Computed values

| Crystal | Space group | System | Functional | Remark | Result |
|---|---|---|---|---|---|
| amorphous oxide with a metal composition of In:Ga:Zn = 1:4:1 | - | O atom (bonded to 1 In, 1 Ga and 1 Zn; 3.01 Å from the defect) at an O vacancy holding one H (charge -1; as H on metal; the missing O was bonded to 3 Ga and 1 Zn; nearest metals Ga at 1.5 Å, Ga at 1.8 Å, Zn at 2.2 Å, Ga at 2.4 Å and Zn at 3.4 Å) | DFT-r2SCAN | such values missed their lab check; a learned potential made the glass; it may ionize in a larger cell; metals trap two of the electrons, and in HSE06 such forms are almost never as stable as charge +1 | quadrupole coupling C_Q of ¹⁷O 5.24 MHz; field-gradient asymmetry η 0.45 |
| alpha-cristobalite SiO2 (101) surface carrying 4.9 × 10¹⁴ single silanols/cm² | - | band of the O-H stretch of OH bonded to Si (one mode per cell) at the reacting site after the step Mg-O-H* + HfCl4 → Mg-O-HfCl3* + HCl (earlier: MgCp2 binds at O-H and loses Cp as CpH, then H2O replaces the grafted group's Cp with OH, releasing CpH), 1.6 nm² cell | DFT-PBEsol | the product may have lower forms | mean length of the stretching bonds 0.971 Å |
| gas-phase ligand-exchange reaction Hf(N(CH3)2)4 + SiCl4 → Hf(N(CH3)2)3Cl + SiCl3N(CH3)2 | - | - | transition-state theory with Eckart tunneling on PBE0-D3(BJ)//ωB97X-D3(BJ) | not checked against measurements; a far lower saddle may exist; overstated, as the saddle lies below the reactants | log10 of the rate constant in cm³ molecule⁻¹ s⁻¹ (100 °C, high-pressure limit) -11.7; log10 of the rate constant in cm³ molecule⁻¹ s⁻¹ (200 °C, high-pressure limit) -12.8; log10 of the rate constant in cm³ molecule⁻¹ s⁻¹ (300 °C, high-pressure limit) -13.5; log10 of the rate constant in cm³ molecule⁻¹ s⁻¹ (400 °C, high-pressure limit) -13.9 |
| amorphous HfO2 bearing 6.7 OH groups per square nanometer | - | O atom (bonded to C and Ti, and to Hf of the surface; one of 3 alike) of intact adsorbed Ti(OMe)4, coverage 0.84 per nm² | HSE06 ΔSCF on r2SCAN+rVV10 geometries | its lab check passed, but had no case like this; one small patch, and a learned potential made the glass; a bond of the surface opens | core-level O 1s binding energy (from the vacuum level of the adsorbate-free surface, calibrated to one measured line) 536.06 eV; core-level O 1s binding-energy shift (relative to the substrate's own line) 1.71 eV |
| the gas-phase ligand exchange RhF6 + TiCl4 → RhClF5 + TiCl3F | - | - | ωB97M-V//ωB97X-D3(BJ) | not checked against measurements | reaction enthalpy at 298 K -80.3 kJ/mol; Gibbs energy of reaction at 100 °C and 1 bar -95.4 kJ/mol; Gibbs energy of reaction at 200 °C and 1 bar -99.4 kJ/mol; Gibbs energy of reaction at 300 °C and 1 bar -103.4 kJ/mol; Gibbs energy of reaction at 400 °C and 1 bar -107.5 kJ/mol |
| amorphous oxide with a metal composition of In:Ga:Zn = 3:2:1 | - | In atom (neighbours O at 2.01, 2.05, 2.07, 2.25 and 2.44 Å; nearest metal In at 3.06 Å; 2.28 Å from the defect) at an O vacancy (charge +2; the missing O was bonded to 3 In and 1 Ga; nearest metals In at 2.3 Å, In at 2.4 Å, Ga at 2.4 Å, In at 2.5 Å and Ga at 3.7 Å) | LAK ΔSCF on r2SCAN geometries | not checked against measurements; a learned potential made the glass; without the cell's charged background, about 0.2 eV higher per unit of positive charge | core-level In 3d binding-energy shift (relative to its element's mean in the defect-free film) 0.50 eV |
| clean amorphous Al2O3 | - | Cl atom (bonded to Zr, and to Al of the surface; one of 2 alike) of intact adsorbed ZrCl4, coverage 0.90 per nm² | r2SCAN on r2SCAN+rVV10 geometries | one small patch, and a learned potential made the glass; at best metastable, as a reacted form is lower | Bader charge of Cl (ground state) -0.72 e; Bader charge of Cl (with the core hole, counting its charge) 0.02 e; adsorbate's gain of Bader electrons with the core hole (which overstates the charge transfer) 0.15 |
| amorphous Ga-Zn-O with Ga:Zn = 1:5 | - | Ga atom (bonded to 4 O at 1.82 to 1.89 Å) (the lower in coupling of 2 such), defect-free, quenched sample 7 | DFT-r2SCAN | such values missed their lab check; a learned potential made the glass | quadrupole coupling C_Q of ⁷¹Ga 11.8 MHz; field-gradient asymmetry η 0.42 |
| P6₃mc phase of InN with 2.78% of its indium atoms replaced by carbon (8.9×10²⁰ cm⁻³) | - | periodic array of neutral dopants, at the undoped r2SCAN lattice, site symmetry m, no spin-orbit coupling | DFT-r2SCAN | not checked against measurements | shift on doping of the lowest level into which the valence band edge splits -0.150 eV; spectral weight of the lowest level into which the valence band edge splits 11 %; shift on doping of the second-lowest level into which the valence band edge splits -0.072 eV; spectral weight of the second-lowest level into which the valence band edge splits 20 %; shift on doping of the third-lowest level into which the valence band edge splits 0.013 eV; spectral weight of the third-lowest level into which the valence band edge splits 43 % |
| clean Ga-adatom GaN(0001)-(2×2) surface | - | neutral Y atom on Ga's site, 1.05 nm² cell | r2SCAN+rVV10 | includes a rearrangement of the surface | mean length of the Y atom's bonds to the host (in the top atomic layer (a site that bears an adatom)) 2.38 Å; mean length of the Y atom's bonds to the host (in the top atomic layer (a threefold site)) 2.24 Å; mean length of the Y atom's bonds to the host (in the third atomic layer) 2.21 Å; mean length of the Y atom's bonds to the host (in the fifth atomic layer) 2.21 Å |
| Nb segregated at the Σ3 (111)[1-10] symmetric tilt grain boundary in fcc Cu | - | substituting for Cu on the boundary plane, one solute atom per 0.66 nm² | DFT-r2SCAN | this method missed its lab check | segregation energy from a substitutional site in bulk Cu (negative if bound) 0.05 eV |
| bare monoclinic WO3(001) | - | ordered monolayer of the phosphonic acid C7H9O3P (R-PO(OH)2 → RPO3H* + H*, R = benzyl, H* on a surface anion) | optB88-vdW on rev-vdW-DF2 geometries | not checked against measurements; a small difference, which magnifies errors; at one density or more, protons moved, so the layer isn't quite the equation's product | reaction energy per added molecule (on going from 1.84 to 3.69 per nm², negative if favourable) -2.7 eV |
| interstitial oxygen near the interface between amorphous Al2O3 and the underlying amorphous InGa3Zn2O8 | - | 4.4 Å into the amorphous InGa3Zn2O8 from interface 1, bonded to 1 In + 2 O at charge +2, bonded to 1 Ga + 1 In + 1 Zn at charge -2, Fermi level at the VBM of amorphous InGa3Zn2O8, against O2 molecules | DFT-r2SCAN | one site in one model; not checked against measurements | formation energy (charge 0) 0.79 eV |
| H–Si(111) (one H on each surface Si) | - | ordered monolayer of the alkene C8H7F9 (Si-H* + R-CH=CH2 → Si-CH2CH2R*, R = 1H,1H,2H,2H-perfluorohexyl), 2.23 molecules per nm², 2 per cell | optB88-vdW on rev-vdW-DF2 geometries | not checked against measurements | reaction energy per molecule (from the uncoated surface and the gas, negative if favourable) -2.06 eV |
| bare Ta(110) | - | ordered monolayer of the alkyne C12H5F17 (R-C≡CH → RCC* + ½ H2, R = 1H,1H,2H,2H-perfluorodecyl), 3.72 molecules per nm², 2 per cell | optB88-vdW on rev-vdW-DF2 geometries | this kind of calculation missed its lab check; such changes were mostly too negative; noisy by about 0.05 eV | change in work function on coating 0.87 eV |
| Ru substituting for Sc at the Σ11 (113)[1-10] symmetric tilt grain boundary of L1₂ Al3Sc | - | 0.9 solute atoms per nm² | DFT-PBEsol | not checked against measurements | segregation energy from the same sort of site in bulk Al3Sc (negative if bound) (most stable site) -1.07 eV |
| SiO2 with an underlying Si3N4 layer | - | N atom (bonded to 1 H at 1.01 Å and 2 Si at 1.71 to 1.75 Å; 5.1 Å from the defect's centre; 2.9 Å into the amorphous Si3N4 from the other interface) at an N vacancy (charge -1; 5.8 Å into the amorphous Si3N4 from the interface) in a stack | HSE06 ΔSCF | atoms' shifts narrowly missed their lab check; one small model of the interface; a lower structure may be missing | core-level N 1s binding-energy shift (relative to the mean line inside the amorphous Si3N4 without the defect) 0.22 eV |
| reaction 3 AlH3(N(CH3)3)(g) + WF6(g) → W(s) + 3 AlHF2(g) + 3 N(CH3)3(g) + 3 H2(g) | - | - | ωB97M-V with measured sublimation enthalpies | this method missed its lab check | reaction enthalpy at 298 K -4.68 eV |
| gas-phase oxidative addition Ru(PhEt) + Cl2 → Ru(PhEt)Cl2 | - | PhEt: ethylbenzene | ωB97M-V//ωB97X-D3(BJ) (ωB97X-V for some structures) | this method missed its lab check on transition metals' reaction enthalpies | reaction enthalpy at 298 K -497.7 kJ/mol; Gibbs energy of reaction at 100 °C and 1 bar -436.7 kJ/mol; Gibbs energy of reaction at 200 °C and 1 bar -419.7 kJ/mol; Gibbs energy of reaction at 300 °C and 1 bar -402.7 kJ/mol; Gibbs energy of reaction at 400 °C and 1 bar -385.7 kJ/mol |
| zinc-blende indium monophosphide | F-43m | Re-on-In substitution (ReIn), in its lowest form at each charge | DFT-r2SCAN | - | relaxation volume (charge +1, Fermi level at the valence band top) -11.5 Å³; relaxation volume (charge +1, Fermi level at the conduction band bottom) 2.2 Å³; slope of the formation energy with tensile biaxial strain in the (001) plane (charge +1, Fermi level at the valence band top) 44 meV/%; slope of the formation energy with tensile strain under uniaxial stress along [110] (charge +1, Fermi level at the valence band top) 22 meV/% |
| gaseous Pt(CO)3(PMe3) | - | name: tricarbonyl(trimethylphosphine)platinum | binary-encounter-Bethe (BEB) theory on Hartree-Fock orbitals with an ωB97M-V threshold | not checked against measurements | total electron-impact ionization cross section at 50 eV 22.7 Å²; total electron-impact ionization cross section at 70 eV 24.7 Å²; total electron-impact ionization cross section at 100 eV 24.6 Å²; total electron-impact ionization cross section at 200 eV 20.2 Å²; total electron-impact ionization cross section at 500 eV 12.2 Å²; total electron-impact ionization cross section at 1000 eV 7.47 Å² |
| bare wurtzite ZnO(10-10) | - | reaction AlCl3 → AlCl2* + Cl* (dissociative adsorption), 1.34 nm² cell | transition-state theory on HSE06-D3(BJ)//r2SCAN+rVV10 | r2SCAN+rVV10 missed its lab check on barriers | log10 of the rate constant of crossing the barrier in s⁻¹ (from the adsorbed state, 100 °C) 9.3; log10 of the rate constant of crossing the barrier in s⁻¹ (from the adsorbed state, 200 °C) 10.1; log10 of the rate constant of crossing the barrier in s⁻¹ (from the adsorbed state, 300 °C) 10.6; log10 of the rate constant of crossing the barrier in s⁻¹ (from the adsorbed state, 400 °C) 10.9 |
| wurtzite gallium mononitride | - | complex formed by a Li-on-Ga substitution and a B-on-Ga substitution (LiGa–BGa), charge -2, C1 symmetry, local vibrational mode: the highest of 8 found about its light atoms, mainly a stretch of N-B | DFT-r2SCAN | further local modes may be missing | harmonic wavenumber 859 cm-1; harmonic wavenumber (¹⁰B in place of ¹¹B at the defect's B) 882 cm-1; harmonic wavenumber (¹⁵N in place of ¹⁴N at an N 1.55 Å from the defect's B) 851 cm-1 |
| bilayer model 2 of a-SiO2 on top of a-InGaZnO4 | - | O atom (bonded to 2 Si at 1.61 to 1.65 Å with an angle of 142°; 2.7 Å from the defect's centre; 1.0 Å into the amorphous SiO2 from the interface) at an O vacancy with added N (charge 0; spin moment 1 μB; 1.8 Å into the amorphous SiO2 from the interface) in a stack | PBEsol ΔSCF on HSE06 geometries | atoms' shifts narrowly missed their lab check; one small model of the interface; includes this model's interface dipole | initial-state part of the O 1s shift (relative to the mean line inside the amorphous InGaZnO4 without the defect) -0.11 eV; final-state (screening) part of the O 1s shift (relative to the mean line inside the amorphous InGaZnO4 without the defect) 1.32 eV |